Calculated properties

zincblende ZnS, [110], [001] shear strain component = +4.5% by mBJ => calculated smallest direct gap 3.590 eV [experimental value: unstrained ZnS (β, F-43m): band gap = 3.6 eV (0 K)]
ordered NbW₀.₅Mo₀.₅ (C2/m) by GGA-PBEsol => resistivity at 300 K 4.7 μΩ cm
SnGe₄C (I4̄m2), external pressure of 3 GPa by SCAN => density of states within about 0.2 eV of the Fermi level 0.193 states/eV per atom
SbFeO3 (Pm) by HSE (remark: not the ground state) => volume 13.6 Å³/atom
TiS₂ (R3m) by r2SCAN+rVV10 (remark: doubtful: the gap is so narrow that the bands may be crossed or inverted) => calculated band gap 0.12 eV [experimental value: TiS2 (C6 (CdI2 type), P-3m1): optical gap = 0.7 eV (298 K, near-stoichiometric, slightly Ti-rich)]
TiInNaF₆ (P312) by r²SCAN => static dielectric constant 14.5
ordered In₂.₅Ga₀.₅NBi₂ (C2) by PET-OMat-S (machine-learned potential) => volume 28.2 Å³/atom
ordered Ga₀.₈Al₀.₂P₀.₈Sb₀.₂ (Imm2) by PBEsol+D3(BJ) => calculated band gap 0.63 eV